Calculated properties

Within r2SCAN, Pd6NbTa (P-6m2, No. 187) (ε_biax = +2% in the (11-20) plane) is found to have a strain component in the direction normal to (11-20) of -1.380 %. SrLi2GeSe4 (I-42m, No. 121) was studied in r2SCAN, where its ΔH_f equals -1.30 eV atom⁻¹. Ba3SrSn2O6 (P-3m1) was studied in PBEsol+D3(BJ), where its theoretical band-gap energy equals 1.88 eV. Within PET-OMat-S (machine-learned potential), AgFe8 (I4/mmm, No. 139) (remark: without LO-TO splitting) is found to have a highest-frequency Γ mode without LO–TO splitting of 290 cm⁻¹. KRbLa2O4 (P-6m2) was studied in PBEsol, where its bulk elastic modulus equals 71 GPa. Within r2SCAN, Al4Ga3LiCa2 (P-4m2, No. 115) is found to have a N(E) within ~0.2 eV of E_F of 0.210 states/eV per atom, a shear modulus (VRH average) of 42.67 GPa, an E_Hill of 103.0 GPa, a single-crystal elastic constant C11 of 107.1 GPa, a single-crystal elastic constant C12 of 35.48 GPa and a single-crystal elastic constant C13 of 27.20 GPa. Within r2SCAN, Ir6CrHf (P4/mmm, No. 123) is found to have a N(E) within ~0.2 eV of E_F of 0.703 states/eV per atom, a near-E_F spin polarization of 25.83 % and a largest local magnetic moment (spin contribution) of 2.255 μB. Zn2PbSe2Te (Immm, No. 71) was studied in r2SCAN, where its ΔH_f equals -0.42 eV atom⁻¹.